Simulation summary

NaLaScNbO<sub>6</sub> in C2/m, No. 12 | r²SCAN | field gradient Vzz (Nb): 2.48 ×10²¹ V/m² | field gradient's asymmetry (Nb): 0.45 | quadrupole coupling size (Nb): 19.2 MHz | highest NQR line (Nb): 3.15 MHz
Na6MnBr8 in Fm-3m | r2SCAN+U+rVV10 | field gradient Vzz (Na): 0.163 ×10²¹ V/m² | field gradient's asymmetry (Na): 0.55 | quadrupole coupling size (Na): 0.409 MHz | highest NQR line (Na): 0.214 MHz | field gradient Vzz (Mn): 0.00 ×10²¹ V/m²
LaIr<sub>2</sub>GaSn in P4/nmm, No. 129 | r²SCAN | field gradient Vzz (La): 0.88 ×10²¹ V/m² | field gradient's asymmetry (La): 0.00 | quadrupole coupling size (La): 4.38 MHz | highest NQR line (La): 0.938 MHz | field gradient Vzz (Ga): -0.55 ×10²¹ V/m² | field gradient's asymmetry (Ga): 0.00
CaMgZn<sub>2</sub>Ga<sub>2</sub> in P-3m1, No. 164 | r²SCAN | field gradient Vzz (Ga): 9.20 ×10²¹ V/m² | field gradient's asymmetry (Ga): 0.00 | quadrupole coupling size (Ga): 38.0 MHz | highest NQR line (Ga): 19.0 MHz
Li<sub>2</sub>NiP<sub>2</sub>O<sub>7</sub> in P2<sub>1</sub>, No. 4 | r2SCAN+U | field gradient Vzz (Ni): 1.70 ×10²¹ V/m² | field gradient's asymmetry (Ni): 0.40 | quadrupole coupling size (Ni): 6.66 MHz | highest NQR line (Ni): 3.42 MHz
NbVGeC in P-3m1, No. 164 | r²SCAN | field gradient Vzz (Nb): 2.15 ×10²¹ V/m² | field gradient's asymmetry (Nb): 0.00 | quadrupole coupling size (Nb): 16.6 MHz | highest NQR line (Nb): 2.77 MHz | field gradient Vzz (V): -0.02 ×10²¹ V/m² | field gradient Vzz (Ge): -15.8 ×10²¹ V/m²
CuMnCr<sub>4</sub>Se<sub>8</sub> in F-43m, No. 216 | r²SCAN | field gradient Vzz (Cu): 0.00 ×10²¹ V/m² | field gradient Vzz (Mn): 0.00 ×10²¹ V/m² | field gradient Vzz (Cr): -0.61 ×10²¹ V/m² | field gradient's asymmetry (Cr): 0.00 | quadrupole coupling size (Cr): 2.23 MHz | highest NQR line (Cr): 1.12 MHz
HfVSe<sub>4</sub> in C2/m, No. 12 | r2SCAN+rVV10 | field gradient Vzz (Hf): -10.9 ×10²¹ V/m² | field gradient's asymmetry (Hf): 0.70 | quadrupole coupling size (Hf): 889 MHz | highest NQR line (Hf): 181 MHz | field gradient Vzz (V): 2.70 ×10²¹ V/m² | field gradient's asymmetry (V): 0.90
BaMg<sub>9</sub>Al<sub>2</sub> in I4<sub>1</sub>/amd, No. 141 | r²SCAN | field gradient Vzz (Ba): -2.23 ×10²¹ V/m² | field gradient's asymmetry (Ba): 0.00 | quadrupole coupling size (Ba): 12.7 MHz | highest NQR line (Ba): 6.35 MHz | field gradient Vzz (Al): -1.05 ×10²¹ V/m² | field gradient's asymmetry (Al): 0.54
M-dysprosium niobate | r²SCAN | field gradient Vzz (Nb): -9.94 ×10²¹ V/m² | field gradient's asymmetry (Nb): 0.50 | quadrupole coupling size (Nb): 76.9 MHz | highest NQR line (Nb): 12.6 MHz
ScMg2In3 in P-1 | r²SCAN | field gradient Vzz (Sc): -0.94 ×10²¹ V/m² | field gradient's asymmetry (Sc): 0.88 | quadrupole coupling size (Sc): 4.98 MHz | highest NQR line (Sc): 0.978 MHz
Sr<sub>5</sub>Cu<sub>2</sub> in C2/c, No. 15 | r²SCAN | field gradient Vzz (Cu): -2.16 ×10²¹ V/m² | field gradient's asymmetry (Cu): 0.78 | quadrupole coupling size (Cu): 11.5 MHz | highest NQR line (Cu): 6.29 MHz
Np2Be4AlSi3 in P-4m2 | r²SCAN | field gradient Vzz (Al): -3.59 ×10²¹ V/m² | field gradient's asymmetry (Al): 0.00 | quadrupole coupling size (Al): 12.7 MHz | highest NQR line (Al): 3.82 MHz
LaMnCuC in P4/nmm, No. 129 | r²SCAN | field gradient Vzz (La): -15.0 ×10²¹ V/m² | field gradient's asymmetry (La): 0.00 | quadrupole coupling size (La): 74.6 MHz | highest NQR line (La): 16.0 MHz | field gradient Vzz (Mn): 4.08 ×10²¹ V/m² | field gradient's asymmetry (Mn): 0.00
CaNi<sub>3</sub>AgB in P6/mmm, No. 191 | r²SCAN | field gradient Vzz (B): -0.49 ×10²¹ V/m² | field gradient's asymmetry (B): 0.00 | quadrupole coupling size (B): 0.477 MHz | highest NQR line (B): 0.239 MHz
AuGa in I4/mcm, No. 140 | r²SCAN | field gradient Vzz (Ga): -5.55 ×10²¹ V/m² | field gradient's asymmetry (Ga): 0.99 | quadrupole coupling size (Ga): 22.9 MHz | highest NQR line (Ga): 13.2 MHz